DFT results

ωB97M-V/SMD//B3LYP-D4 predicts that the aqueous cleavage of the Al-N bond of AlF2(H2O)-NHAl(OH)2(H2O) (a cluster model of AlN) by H2O2 (keeping its O-O bond) (3 further explicit waters, etchant at 1 mol/L, a path on which the metal first binds the new group) (remark: this method missed its lab check; the metal has fewer neighbors than in many solids, so may react far more easily than its film; the metal may hold too few waters; ωB97M-V's barriers on metals are below measured ones; forms with a further bridge, which can be much lower, were left out) has a ΔG‡(25 °C, largest rise from reactants or any earlier minimum) of 64.0 kJ/mol and a lg(k/s⁻¹) per bond from Eyring theory at 25 °C and c(etchant) = 1 mol/L of 1.6.